Crystal & Symmetry & Method & Remark & Density of states within about 0.4 eV of the Fermi energy [states/eV per atom] \\
\hline
PbCd6S3Se4 & No. 160 & vdW-DF & doubtful & 0.177 \\